Simulation summary

Formula; Space group; System; Method; Remark; Theoretical direct band gap [eV]
SnSb2Te4; #166; -; PBE+D2; doubtful: the gap is so narrow that the bands may be crossed or inverted; 0.078
(11-20) wurtzite Si0.5Ge0.5 surface; #186; film thickness: 7.9 Å, termination: H; HSE06@PBE; -; 2.720